First-principles data

Formula; Case; Method; Remark; Result
bare (100)-oriented copper surface; ordered monolayer of the amine C8H19N (R-NH2 → RNH2*, R = octyl), 4.51 molecules/nm², 2 per cell; rev-vdW-DF2; "this kind of calculation missed its lab check; not every molecule is bonded to the surface"; coating thickness t (highest atom of the surface before coating to highest atom of the monolayer, H ignored) 11.0 angstrom
perovskite BaTiO3 with 6 Zr for Ti in 8 formula units; one quasi-random cell, stress-free, space group P4mm; r2SCAN+rVV10; "not checked against measurements; its symmetry isn't settled"; "O-projected weight of the valence band edge 0.99; Ti weight at the conduction band minimum (CBM) 0.61; Zr weight at the conduction band minimum (CBM) 0.31; O weight at the conduction band minimum (CBM) 0.05"
gas-phase dissociation nOctSH⁺ → CH3CH2CH2CH2CH2CH2CH2CH2S + H⁺; parent molecule: 1-octanethiol; ωB97M-V//ωB97X-D3(BJ); not checked against measurements; 0 K dissociation energy 8.44 eV
the gas-phase reaction NiCp2 → NiCp + Cp; -; CCSD(T)//PBE0-D3(BJ); not checked against measurements; enthalpy change for the reaction at 298 K 372.3 kJ mol⁻¹